DFT results

BaHf(BO3)2 (R-3c), V_B defect
functional: r2SCAN with HSE06 band edges
remark: further charges may be stable
transition level above valence band (+2/+1): 1.11 eV
transition level below conduction band (+2/+1): 5.49 eV
transition level above valence band (+1/-1): 2.16 eV
transition level below conduction band (+1/-1): 4.43 eV
transition level above valence band (-1/-2): 2.74 eV
transition level below conduction band (-1/-2): 3.85 eV